| compound | case | functional | remark | log10 of the uptake rate on Ru(0001) over that on bare Al2O3 (150 °C) |
|---|---|---|---|---|
| bare Ru(0001) versus bare amorphous Al2O3 | initial uptake of RuO4 with no inhibitor, precursor supplied at 10 Pa | transition-state theory on r2SCAN+rVV10 (no better than guessing on published processes) | this method missed its lab check on sticking probabilities; first steps on ideal surfaces, not a film's selectivity; one patch of a glass that a learned potential made; this approach missed its lab check on selectivity; uptake on Ru(0001) may be too high | 0.0 |